DFT results

* In-Ga-Zn oxide (amorphous, 2:1:2 metal atomic ratio), nearest metal to an H on metal at an O vacancy holding two H (charge 0): r2SCAN (remark: such values missed their lab check; a learned potential made the glass; most sites include a lasting rearrangement of the glass) mean abs(C_Q) of ⁶⁷Zn for 4 sites with Zn as that atom 23.2 MHz, lower end of the range of ⁶⁷Zn C_Q magnitudes across 4 sites occupied by zinc 12.1 MHz, greatest magnitude of C_Q = e²qQ/h for ⁶⁷Zn among 4 sites where the species is Zn 30.5 MHz, standard deviation (1σ) of the magnitude of the ⁶⁷Zn quadrupolar coupling constant C_Q over 4 Zn sites 7.9 MHz
* In-Ga-Zn oxide (amorphous, 1:4:1 metal atomic ratio), nearest metal to an H on metal at interstitial H (charge -1): HSE06 on r2SCAN geometries (remark: such values missed their lab check; a learned potential made the glass; some sites include a lasting rearrangement of the glass; most sites probably have a lower form) mean abs(C_Q) of ⁶⁷Zn for 5 sites with Zn as that atom 24.8 MHz, lower end of the range of ⁶⁷Zn C_Q magnitudes across 5 sites occupied by zinc 15.5 MHz, greatest magnitude of C_Q = e²qQ/h for ⁶⁷Zn among 5 sites where the species is Zn 30.4 MHz, standard deviation (1σ) of the magnitude of the ⁶⁷Zn quadrupolar coupling constant C_Q over 5 Zn sites 5.8 MHz, mean absolute ⁷¹Ga quadrupolar coupling constant C_Q over 21 sites where that atom is Ga 19.7 MHz, magnitude of the weakest ⁷¹Ga NMR quadrupolar coupling C_Q among 21 such Ga sites 5.8 MHz
* amorphous-phase InGaZnO₄, nearest metal to an H on metal at an O vacancy holding one H (charge -1; with two electrons trapped on metals): HSE06 on r2SCAN geometries (remark: such values missed their lab check; a learned potential made the glass; some sites may ionize in a larger cell; some sites include a lasting rearrangement of the glass; most sites are probably less stable than at charge +1) mean abs(C_Q) of ⁶⁷Zn for 24 sites with Zn as that atom 20.0 MHz, lower end of the range of ⁶⁷Zn C_Q magnitudes across 24 sites occupied by zinc 7.9 MHz, greatest magnitude of C_Q = e²qQ/h for ⁶⁷Zn among 24 sites where the species is Zn 35.6 MHz, standard deviation (1σ) of the magnitude of the ⁶⁷Zn quadrupolar coupling constant C_Q over 24 Zn sites 6.5 MHz, ⟨abs(C_Q)⟩ of ⁶⁷Zn over 16 sites bonded to 3 O and 1 H 20.4 MHz, ⟨abs(C_Q)⟩ of ⁶⁷Zn over 7 sites bonded to 4 O and 1 H 18.6 MHz
* In-Ga-Zn oxide (amorphous, 10:1:1 metal atomic ratio), metal atom (of those within 4 Å) whose 1s level changes most at an O vacancy (charge +2): HSE06 on r2SCAN geometries (remark: such values missed their lab check; a learned potential made the glass; some sites aren't minima in HSE06; some sites include a lasting rearrangement of the glass) mean abs(C_Q) of ⁶⁷Zn for 5 sites with Zn as that atom 31.2 MHz, lower end of the range of ⁶⁷Zn C_Q magnitudes across 5 sites occupied by zinc 22.2 MHz, greatest magnitude of C_Q = e²qQ/h for ⁶⁷Zn among 5 sites where the species is Zn 50.9 MHz, standard deviation (1σ) of the magnitude of the ⁶⁷Zn quadrupolar coupling constant C_Q over 5 Zn sites 11.9 MHz
* non-crystalline In-Zn oxide of metal composition In:Zn = 1:5, nearest metal to an H on metal at an O vacancy holding two H (charge 0): HSE06 on r2SCAN geometries (remark: such values missed their lab check; a learned potential made the glass) mean abs(C_Q) of ⁶⁷Zn for 10 sites with Zn as that atom 21.5 MHz, lower end of the range of ⁶⁷Zn C_Q magnitudes across 10 sites occupied by zinc 9.4 MHz, greatest magnitude of C_Q = e²qQ/h for ⁶⁷Zn among 10 sites where the species is Zn 55.5 MHz, standard deviation (1σ) of the magnitude of the ⁶⁷Zn quadrupolar coupling constant C_Q over 10 Zn sites 14.6 MHz
* non-crystalline In-Zn oxide of metal composition In:Zn = 1:3, metal with a share of the trapped electrons at an O vacancy holding one H (charge -1; with two electrons trapped on metals): HSE06 on r2SCAN geometries (remark: such values missed their lab check; a learned potential made the glass; most sites may ionize in a larger cell; some sites aren't minima in HSE06; some sites include a lasting rearrangement of the glass; most sites are probably less stable than at charge +1) mean abs(C_Q) of ⁶⁷Zn for 25 sites with Zn as that atom 27.9 MHz, lower end of the range of ⁶⁷Zn C_Q magnitudes across 25 sites occupied by zinc 12.1 MHz, greatest magnitude of C_Q = e²qQ/h for ⁶⁷Zn among 25 sites where the species is Zn 45.7 MHz, standard deviation (1σ) of the magnitude of the ⁶⁷Zn quadrupolar coupling constant C_Q over 25 Zn sites 10.6 MHz, average absolute quadrupolar coupling constant C_Q of Zn-67, 7 sites bonded to 2 O 41.5 MHz, ⟨abs(C_Q)⟩ of ⁶⁷Zn over 3 sites bonded to 2 O and 1 H 23.9 MHz